Calculated properties

When the (100) CdZn<sub>4</sub>SeTe<sub>4</sub> surface (Imm2) (6.4-Å-thick slab) is calculated with PBEsol, the valence band maximum below the vacuum level is 5.3 eV.

When the (11-20) KBiSTe surface (R3m) (8.6-Å-thick slab) is calculated with PBEsol, the CBM depth below vacuum is 2.9 eV.

When a neutral Sc vacancy (site 2 of 3) in Sc3InGaN5 (R3m) (40-atom cell) is calculated with WC, the calculated maximum bandgap in the neighbourhood of the Fermi energy is 0.995 eV and the calculated ε(lowest unoccupied) − ε(highest occupied) is 0.000 eV.

We ran HSE06 on Re<sub>Co</sub> in CsCl-type cobalt monosilicide (Pm-3m) (1 out of 16) and found that its substitutional energy is 0.5 eV.

We ran SevenNet-0 (machine-learned potential) on Pb3CdSSe3 (Cm) and found that its V/N is 28 Å³/atom.

When germanium diselenide (P4<sub>1</sub>2<sub>1</sub>2) is calculated with PBEsol, the electron effective mass m* is 0.56 m_e.

We ran HSE06 on Mn<sub>7</sub>FeAl<sub>8</sub> (Fd-3m) (widely separated impurity pair) and found that its density of states N(E) averaged over approximately E<sub>F</sub> ± 0.4 eV is 0.348 states/eV per atom, its degree of spin polarisation around E<sub>F</sub> is -44.50 %, its net spin magnetisation per cell is 51.2 μ_B and its maximum atom-resolved spin moment is 3.459 μ_B.

We ran PET-OMat-S (machine-learned potential) on ordered Ta<sub>2.5</sub>Nb<sub>0.5</sub>Te<sub>4</sub> (Pm) and found that its speed of sound (shear waves, polycrystal) is 1.896 km s⁻¹ and its Debye temperature from elastic constants is 211.0 K.

When V<sub>2</sub>SnPt<sub>2</sub>Se<sub>10</sub> (Cm) is calculated with MACE-MPA-0 (machine-learned potential) (remark: doubtful: it includes the strain energy of another functional's geometry), the E<sub>form</sub> is -0.5 eV per atom.

When the (110) Ti<sub>8</sub>N<sub>3</sub>O<sub>2</sub> surface (C2/m) (10.1-Å-thick slab) is calculated with LDA, the work function Φ is 3.1 eV.

When Al<sub>Ga</sub><sup>0</sup> in GaAl<sub>5</sub>As<sub>5</sub>Sb (P3m1) (48-atom host supercell) is calculated with DD-RSH-CAM, the calculated maximum bandgap in the neighbourhood of the Fermi energy is 1.178 eV and the calculated ε(lowest unoccupied) − ε(highest occupied) is 1.178 eV.

We ran r2SCAN on BaAuZn<sub>2</sub>Ga (Fmm2) and found that its V/N is 22 Å³/atom.

When Mg<sub>4</sub>Sc<sub>4</sub>CoNi (Cmmm) is calculated with r2SCAN, the calculated band gap is 0.0 eV.

We ran r2SCAN on Au<sub>Pd</sub> in B2 PdIn (1 out of 16) and found that its a-axis length is 3.282 Å, its average distance from the impurity site to the 8 nearest atoms is 2.882 Å and its volumetric strain based on volume per atom is 0.830 %.

We ran HSE06 on Re<sub>W</sub> in Ti<sub>3</sub>WAl<sub>2</sub> (P4/mmm) (1 out of 4) and found that its substitutional energy is -1.0 eV.

When the (110) surface of HgZnSSe (P2221) (4.1 Å film) is calculated with HSE06, the calculated lowest direct bandgap is 2.708 eV.